Calculated properties

crystal, space group, case, theory, remark, result
"yttrium-doped Hf0.25Zr0.75O2, monoclinic P21/c polymorph, 12.5% cation-site substitution, 3.12% of O sites vacant as compensation", -, "0 GPa, Zr21Hf7Y4O62 quasirandom supercell, single configuration", PBEsol, not checked against measurements, shortest edge of the pseudocubic cell 5.167 Å; middle edge of the pseudocubic cell 5.215 Å; longest edge of the pseudocubic cell 5.317 Å
fluorinated anatase TiO2(101) at 10.3 F/nm², -, "reaction TiCl3* + F* → Ti vacancy + TiFCl3(g) at a top Ti atom (originally bonded to 4 O and 2 F), cell area 1.16 nm²", ωB97M-V//r²SCAN+rVV10, not checked against measurements; a state may be metastable, desorption energy of the etch product 2.19 eV
5-atom Rh nucleus on a Cu(111) substrate, -, "lowest-lying isomer found, unreacted with the support", RPBE, the same calculation in r2SCAN+rVV10 missed its lab check; the program warned about an electronic state, binding energy per atom against isolated adatoms (positive if bound) 0.88 eV; energy to detach one atom as an isolated adatom 1.00 eV; energy per atom relative to the bulk metal 1.13 eV; binding energy per atom against free atoms (positive if bound) 3.85 eV; energy to split into adsorbed clusters of 3 and 2 atoms 1.38 eV
β-Si3N4, P63/m, "interstitial H, charge +1, C3 symmetry, local vibrational mode: the 3rd highest of 3, mostly of atoms other than the defect's H, 2-fold degenerate, in a phonon gap", r2SCAN, may lie within the host's longitudinal optical band, "share of the mode's kinetic energy (on an N 1.08 Å from the defect's H) 0.62; share of the mode's kinetic energy (on a nearby Si, the highest in share of 3 such) 0.06; share of the mode's kinetic energy (on a nearby Si, the 2nd highest in share of 3 such) 0.06; share of the mode's kinetic energy (on a nearby Si, the 3rd highest in share of 3 such) 0.06; share of the mode's kinetic energy (on the defect's H) 0.02"
gaseous FeO(OH)2, -, name: dihydroxooxoiron, ωB97X-D3(BJ), -, zero-point energy 0.807 eV; lowest harmonic wavenumber 154 cm-1; highest harmonic wavenumber 3916 cm-1
acid ionization [Cu(C6H6O7)(H2O)3](aq) ⇌ H⁺(aq) + [Cu(C6H5O7)(H2O)3]⁻(aq), -, "ligand, in any protonation state: citrate", r²SCAN-D4/SMD//B3LYP-D4 with 12 explicit outer waters, the same calculation in ωB97M-V/SMD missed its lab check; the method's mean absolute error on like measurements is 2.6 log units, pKa at 25 °C 1.8
clean (110) surface of GaAs, -, "reaction Ga(CH3)3(g) → Ga(CH3)2* + CH3* (dissociative adsorption; Ga(CH3)2 goes to the As atom and CH3 to the Ga atom) at two top atoms that surface each other across a trough (bare Ga and bare As), surface supercell of 1.35 nm²", r²SCAN+rVV10, not checked against measurements, reaction energy (from the separated reactants to the product) -1.14 eV
amorphous In-Ga-Zn oxide (In:Ga:Zn = 2:1:2), -, "Zn atom (bonded to 4 O; 3.62 Å from the defect) at an O vacancy holding one H (charge -1; as H on metal; the missing O was bonded to 2 In and 2 Zn; nearest metals Zn at 2.0 Å, In at 2.1 Å, In at 2.3 Å, Zn at 2.4 Å and Ga at 2.7 Å)", r2SCAN, "such values missed their lab check; a learned potential made the glass; it may ionize in a larger cell; metals trap two of the electrons, and in HSE06 such forms are almost never as stable as charge +1; the sign means little, as η is near 1", quadrupole coupling C_Q of ⁶⁷Zn 28.9 MHz; field-gradient asymmetry η 0.92
Co4 cluster adsorbed on clean GaN(10-10), -, "lowest-lying isomer found, unreacted with the support", PBEsol, the same calculation in r2SCAN+rVV10 missed its lab check; the flat form isn't level, binding energy per atom against isolated adatoms (positive if bound) 1.28 eV; energy to detach one atom as an isolated adatom 1.47 eV; energy per atom relative to the bulk metal 1.71 eV; binding energy per atom against free atoms (positive if bound) 4.11 eV; energy to split into adsorbed clusters of 2 and 2 atoms 0.95 eV
W(110) with 1/4 ML of substitutional Pb in the topmost layer, -, -, RPBE, the added element's arrangement is assumed, work function 3.98 eV
low-density amorphous structure of InGaZnO4 at 5.53 grams per cubic centimetre, -, "O atom (bonded to 3 In at 2.02 to 2.12 Å), quenched structure 8, no defects", r²SCAN with semicore states, such values missed their lab check; a learned potential made the glass, quadrupole coupling C_Q of ¹⁷O 5.18 MHz
C15 CaPd2, -, after r2SCAN structural relaxation, HSE06 + Boltzmann transport with a constant mean free path, the same calculation in r2SCAN missed its lab check, apparent carrier density from the size of the mean Hall coefficient at 295 K 0.621 ×10²² cm⁻³; Hall mobility at 295 K per nm of mean free path 4.33 cm²/(V s)